DFT results

We ran HSE06 hybrid DFT on Ir incorporated on the Si sublattice in 4H-CSi (4H polytype, charge 0, spin 1/2, on the hexagonal site of Si, about Cs symmetry, nucleus: Ir with 4 C at 1.99 to 2.05 Å, part of the defect and with the most spin) and found that its net spin on the atom (in its Voronoi cell) is 0.396 electrons, its net s spin on the atom (in its PAW sphere) is 0.016 electrons, its net p spin on the atom (in its PAW sphere) is 0.022 electrons and its net d spin on the atom (in its PAW sphere) is 0.281 electrons.

We ran r2SCAN on HSE06 geometries on a defect pair of S incorporated on the O sublattice and S incorporated on the O sublattice in monoclinic HfO$_2$ (No. 14) (charge -1, spin 1/2, on the O site with 3 Hf at a mean 2.08 Å and the O site with 3 Hf at a mean 2.08 Å, about C1 symmetry, nucleus: Hf with 7 O at 2.07 to 2.29 Å, 3.09 Å from the atom with the most spin) and found that its net spin on the atom (in its Voronoi cell) is 0.188 electrons.

When Co incorporated on the Zr sublattice in monoclinic O$_2$Zr (No. 14) (charge +2, spin 5/2, about C1 symmetry, nucleus: Zr with 7 O at 2.02 to 2.28 Å, 3.93 Å from the atom with the most spin) is calculated with PBEsol on HSE06 geometries (remark: a lower, rearranged state exists; the ground state is unsure; another electronic state than HSE06's), the net spin on the atom (in its Voronoi cell) is -0.016 electrons.

When a defect pair of O incorporated on the P sublattice and a Ga-site vacancy in GaP (gallium phosphide) (charge -1, spin 1/2, about C1 symmetry, nucleus: Ga with 4 P at 2.36 to 2.41 Å, 5.58 Å from the atom with the most spin) is calculated with HSE06 hybrid DFT, the net spin on the atom (in its Voronoi cell) is 0.029 electrons, the net s spin on the atom (in its PAW sphere) is 0.003 electrons, the net p spin on the atom (in its PAW sphere) is 0.018 electrons and the net d spin on the atom (in its PAW sphere) is 0.006 electrons.

When a defect pair of Ge incorporated on the Si sublattice and Mg incorporated on the Si sublattice in β-N$_4$Si$_3$ (charge -1, spin 1/2, about Cs symmetry, nucleus: Si with 4 N at 1.72 to 1.73 Å, 1.73 Å from the atom with the most spin) is calculated with PBEsol on HSE06 geometries, the net spin on the atom (in its Voronoi cell) is 0.006 electrons.

When Bi incorporated on the Si sublattice in quartz (O$_2$Si) (No. 154) (charge 0, spin 1/2, about C1 symmetry, nucleus: Si with 4 O at 1.60 to 1.62 Å, 4.27 Å from the atom with the most spin) is calculated with PBEsol on HSE06 geometries, the net spin on the atom (in its Voronoi cell) is 0.005 electrons.

We ran HSE06 hybrid DFT on a defect pair of La incorporated on the Al sublattice and Y incorporated on the Al sublattice in α-Al$_2$O$_3$ (No. 167) (charge -1, spin 1/2, about C1 symmetry, nucleus: La with 9 O at 2.18 to 3.06 Å, part of the defect, 3.37 Å from the atom with the most spin) and found that its net spin on the atom (in its Voronoi cell) is 0.229 electrons, its net s spin on the atom (in its PAW sphere) is 0.004 electrons, its net p spin on the atom (in its PAW sphere) is 0.007 electrons, its net d spin on the atom (in its PAW sphere) is 0.138 electrons and its net f spin on the atom (in its PAW sphere) is 0.046 electrons.

We ran PBEsol on HSE06 geometries on a defect pair of Au on a lattice site and Te on a lattice site in Si (charge +1, spin 1, about C3v symmetry, nucleus: Te with 3 Si at 2.57 Å and 1 Au at 2.74 Å, part of the defect, 2.74 Å from the atom with the most spin) (remark: the ground state is unsure) and found that its net spin on the atom (in its Voronoi cell) is 0.018 electrons.